DFT results

r²SCAN+D3(BJ) predicts that C$_{6}$H$_{4}$Br$_{2}$O$_{2}$Se in Pc (pressurized to 2 GPa) (remark: doubtful: two programs disagree under rVV10) has a directionally averaged hole effective mass (harmonic mean) of 3.746 m₀.
PBEsol gives mercury chromite (HgCr$_{2}$O$_{4}$) in I4$_{1}$/amd (remark: doubtful: the gap is so narrow that the bands may be inverted) a directionally averaged hole effective mass (harmonic mean) of 2.659 m₀.
TASK gives Ga$_{2}$Al$_{4}$P$_{3}$Sb$_{3}$ in P$\bar{4}$m2 a directionally averaged hole effective mass (harmonic mean) of 0.244 m₀.
PBEsol gives MnCr2SnO6 in R3 (remark: doubtful) a directionally averaged hole effective mass (harmonic mean) of 2.903 m₀.
LAK gives Re2AlGaSi2 in I-4m2 (remark: doubtful) a directionally averaged hole effective mass (harmonic mean) of 0.247 m₀.
r2SCAN predicts that SbAlO3 in Cm has a directionally averaged hole effective mass (harmonic mean) of 0.975 m₀ and a median optical transition energy of 7.405 eV.
PBEsol predicts that aluminum sulfide (Al$_{2}$S$_{3}$) in C2/c has a directionally averaged hole effective mass (harmonic mean) of 0.660 m₀.
MS2 gives orthorhombic Sr2Ge in Pnma (on the lattice of Sr2Si) a directionally averaged hole effective mass (harmonic mean) of 0.318 m₀.
mTASK predicts that Mg$_{3}$Hg$_{2}$Se$_{5}$ (magnesium mercury selenide) in I$\bar{4}$m2 has a directionally averaged hole effective mass (harmonic mean) of 0.585 m₀.
MGGAC gives Ca2ZnNSb in P21/m a directionally averaged hole effective mass (harmonic mean) of 0.254 m₀.
r²SCAN+rVV10 predicts that As$_{2}$TeSeBr$_{2}$ in Pm has a directionally averaged hole effective mass (harmonic mean) of 1.138 m₀.
PBEsol predicts that BaLi$_{2}$HfSe$_{4}$ (barium lithium hafnium selenide) in I$\bar{4}$2m has a directionally averaged hole effective mass (harmonic mean) of 0.744 m₀, a G$_{Hill}$ of 13.23 GPa, an E$_{VRH}$ of 35.16 GPa, a Voigt-Reuss-Hill Poisson ratio ν$_{VRH}$ of 0.329 and a longitudinal sound velocity v$_{l}$ (polycrystalline) of 3.182 km/s.
SCAN predicts that Cs$_{2}$Te$_{3}$ (cesium telluride) in Cmc2$_{1}$ (+1% [100] uniaxial strain) has a directionally averaged hole effective mass (harmonic mean) of 1.278 m₀.
vdW-DF-cx gives YSc$_{3}$In$_{2}$N$_{6}$ (yttrium scandium indium nitride) in Amm2 (remark: doubtful) a directionally averaged hole effective mass (harmonic mean) of 0.450 m₀.
TPSS predicts that MgTa2O6 in P42/mnm (-4.5% biaxial strain in the (001) plane) has a directionally averaged hole effective mass (harmonic mean) of 1.752 m₀, an E$_{strain}$ of 52.12 meV/atom and an avg. in-plane stress (+ = tension) of -16.27 GPa.
vdW-DF3-opt2 gives face-centered cubic argon (pressurized to 1.5 GPa) (remark: doubtful) a directionally averaged hole effective mass (harmonic mean) of 1.810 m₀.